Calculated properties

Q: What does RPBE give for CdZnGa4O8 (cadmium zinc gallium oxide) (C2/m, no. 12) (remark: doubtful: it includes the strain energy of another functional's geometry)?
A: The formation energy from the elements is -1.42 eV per atom.

Q: What does RPBE give for Fe2Co3ZnO8 (iron cobalt zinc oxide) (Imm2, no. 44) (remark: doubtful: it includes the strain energy of another functional's geometry)?
A: The formation energy from the elements is -0.92 eV per atom.

Task: estimate the DFT (PBE) result for Ti2TaNbRu4 intermetallic (P4/mmm, no. 123).
Answer: formation energy from the elements -0.49 eV per atom

Task: estimate the DFT (PBE) result for an ultrathin sheet of SnBiSbTe4 (C2/m, no. 12) (1 layer) (remark: doubtful: it includes the strain energy of another functional's geometry).
Answer: formation energy from the elements -0.19 eV per atom

Task: estimate the MACE-MPA-0 (machine-learned potential) result for ZrPtSi2 (zirconium platinum silicide) (Pmn21, no. 31).
Answer: formation energy from the elements -0.69 eV per atom

Task: estimate the PET-OMat-S (machine-learned potential) result for RuIrNiCu intermetallic (Pmm2, no. 25).
Answer: formation energy from the elements 0.08 eV per atom

Task: estimate the DFT (PBE) result for Sc5InN6 (scandium indium nitride) (C2/m, no. 12) (remark: doubtful: it includes the strain energy of another functional's geometry).
Answer: formation energy from the elements -1.74 eV per atom

Task: estimate the PET-OMAD-S (machine-learned potential) result for Ta2WMo2 (I4mm).
Answer: formation energy from the elements -0.16 eV per atom

Task: estimate the DFT (LDA) result for Ti2Si2N4SO (Cm, no. 8) (remark: doubtful: it includes the strain energy of another functional's geometry).
Answer: formation energy from the elements -1.69 eV per atom

Q: What does DFT (PBEsol) give for AgMg2 (P63/mmc)?
A: The formation energy from the elements is 0.17 eV per atom.

Q: What does PET-OMat-S (machine-learned potential) give for an ultrathin sheet of Bi2SbGaTe6 (Cm, no. 8) (1 layer) (remark: doubtful: it includes the strain energy of another functional's geometry)?
A: The formation energy from the elements is -0.17 eV per atom.

Task: estimate the DFT (r2SCAN) result for In2AlGaO6 (indium aluminum gallium oxide) (R3, no. 146) (remark: doubtful: it includes the strain energy of another functional's geometry).
Answer: formation energy from the elements -2.18 eV per atom

Q: What does DFT (r2SCAN) give for Y4Pt4SnGe3 (yttrium platinum tin germanide) (P-43m, no. 215)?
A: The formation energy from the elements is -1.03 eV per atom.

Task: estimate the MACE-MPA-0 (machine-learned potential) result for La2ScAlO6 (R-3).
Answer: formation energy from the elements -3.56 eV per atom

Q: What does SevenNet-l3i5 (machine-learned potential) give for K2RbTi3P3Br6 (P-62m, no. 189)?
A: The formation energy from the elements is -1.17 eV per atom.

Q: What does DFT (LDA) give for NiAsSe3 (C2/m, no. 12)?
A: The formation energy from the elements is -0.10 eV per atom.

Q: What does PET-OMAD-S (machine-learned potential) give for Hf2S (hafnium sulfide) (P63/mmc, no. 194)?
A: The formation energy from the elements is -1.12 eV per atom.

Q: What does SevenNet-0 (machine-learned potential) give for Cs3Sn2PbI9 (cesium tin lead iodide) (P-3m1, no. 164)?
A: The formation energy from the elements is -1.11 eV per atom.

Task: estimate the DFT (PBE) result for an ultrathin sheet of orthorhombic GeSe (1 layer) (remark: doubtful: it includes the strain energy of another functional's geometry).
Answer: formation energy from the elements -0.21 eV per atom

Q: What does DFT (PBEsol) give for HfTiGeSi3 (C2)?
A: The formation energy from the elements is -0.58 eV per atom.

Task: estimate the MACE-MPA-0 (machine-learned potential) result for Si3GeSn2 (I-4m2).
Answer: formation energy from the elements 0.13 eV per atom

Q: What does DFT (PBE) give for ordered W0.5Mo0.5Te2 (Pm, no. 6) (remark: doubtful: it includes the strain energy of another functional's geometry)?
A: The formation energy from the elements is -0.16 eV per atom.

Q: What does DFT (PBEsol) give for Y4In3Cu intermetallic (Im-3m, no. 229)?
A: The formation energy from the elements is -0.43 eV per atom.

Q: What does rSCAN give for an ultrathin sheet of Ge2P2Te (P-3m1, no. 164) (1 layer) (remark: doubtful: it includes the strain energy of another functional's geometry)?
A: The formation energy from the elements is 0.14 eV per atom.

Q: What does DFT (PBEsol) give for wurtzite AlSb (remark: doubtful: it includes the strain energy of another functional's geometry)?
A: The formation energy from the elements is -0.12 eV per atom.
When AlSb (F-43m) is measured, the formation enthalpy is -12.034 kcal/mol, or -0.26092 eV/atom (298 K).

Q: What does SevenNet-0+D3(BJ) (machine-learned potential) give for an ultrathin sheet of MnBi2Te4 (manganese bismuth telluride) (R-3m, no. 166) (1 layer)?
A: The formation energy from the elements is -0.16 eV per atom.

Q: What does DFT (LDA) give for Hf2Ti4C3N3 (Cm, no. 8) (remark: doubtful: it includes the strain energy of another functional's geometry)?
A: The formation energy from the elements is -1.56 eV per atom.

Task: estimate the DFT (PBE) result for Zn2GaIn3O8 (zinc gallium indium oxide) (R-3m, no. 166).
Answer: formation energy from the elements -1.56 eV per atom

Q: What does PBE+D3(BJ) give for Mg6SiSnGe (Imm2, no. 44)?
A: The formation energy from the elements is -0.19 eV per atom.

Task: estimate the DFT (LDA) result for YRh5 (P6/mmm) (remark: doubtful: it includes the strain energy of another functional's geometry).
Answer: formation energy from the elements -0.26 eV per atom

Q: What does DFT (PBE) give for chalcopyrite CuGaSe2?
A: The formation energy from the elements is -0.49 eV per atom.
As measured, it has a formation enthalpy of -316.6 kJ/mol.

Task: estimate the PBE+D3(BJ) result for TiSnS4 (titanium tin sulfide) (C2/m, no. 12).
Answer: formation energy from the elements -0.91 eV per atom